DFT results

## NiZnSn2 (P-3m1)
DFT-LDA results
lowest optical phonon at the zone centre (negative if imaginary): 137.6 cm⁻¹